According to MS1, a (11$\bar{2}$0) slab of Ti$_2$InN (thickness: approx. 9 Å, indexing: ordered cell, substitution: Tl for outermost In) has a work function of 3.6 eV.
At the SOGGA level, In$_\text{i}^{0}$ in Ba$_3$In$_4$Ge$_2$ (space group No. 12) (27 atoms per supercell, pure elements as reference) (remark: doubtful: it includes the strain energy of another functional's geometry) shows a ΔE$_f$ of 0.8 eV.